DFT results

crystal & space group & case & method & result \\
\hline
rocksalt ScN & - & biaxially strained by +4.5% in the (001) plane, cell otherwise fixed & GGA-PBE & electronic DOS in a window of about ±0.2 eV centered on the Fermi energy 0.015 states/eV per atom; strain energy 59.15 meV/atom; mean in-plane stress σ_∥ (positive = tensile) 16.24 GPa \\
scandium bismuth telluride Sc2Bi2Te3 & R-3m & - & PBE+D3(BJ) & electronic DOS in a window of about ±0.2 eV centered on the Fermi energy 0.300 states/eV per atom \\